Simulation summary

Within r2SCAN meta-GGA, LaTaO4 (111) (No. 125) is found to have a surface energy of 0.9 J/m².

InS (No. 139) was studied in r2SCAN meta-GGA, where its density equals 5.46 g/cm³, its energy above competing phases equals 44 meV/atom and its cohesive energy equals 3.33 eV/atom. When InS (Pnnm) is measured, the density is 5.18 g/cm³.

Within DFT (PBEsol), HfCuGe (No. 139) is found to have a formation energy of -0.6 eV per atom.

Within r2SCAN meta-GGA, iodine in an interstitial position in Ti6GaC (No. 148) (remark: with the framework broken) is found to have a binding energy of one added I atom of -2.85 eV.

La2SnSb (No. 166) was studied in r2SCAN+rVV10, where its formation energy equals -1.1 eV per atom.

Within HSE06 hybrid DFT, CsLaMo2O8 (No. 15) is found to have a net magnetic moment of 0.0 μB per atom.

The (111) surface of Ag8In3 (C2/m) was studied in r2SCAN meta-GGA, where its surface energy equals 0.8 J/m².

Within the study of adsorption in HSE06+D4 (starting from r2SCAN's structures), Ca4Au3Ga (012) (No. 25) is found to have an adsorption energy of H by HSE06+D4 of -0.743 eV.

Sc2BiSe (10-11) (No. 187) was studied in r2SCAN meta-GGA, where its surface energy equals 0.9 J/m².

Hydrogen in an interstitial position in beta-SnS was studied in a hydrogen-like model (on r2SCAN+rVV10's band mass) (remark: a hydrogen-like estimate), where its defect's deepest level, from the nearer band edge equals 0.00 eV and its defect's donor level, below the conduction-band bottom equals 0.00 eV.

Within r2SCAN meta-GGA, La3PdCu3 (001) (No. 63) is found to have a work function of 2.5 eV.

Ca2Mn3O8 (31-1) (No. 12) was studied in HSE06, as a correction to r2SCAN, where its electron affinity by HSE06 equals 3.84 eV and its ionisation energy by HSE06 equals 7.33 eV.